compound	symmetry	method	formation energy [eV/atom]
AuAlTe₂	#187	PBE+D3(BJ)	0.17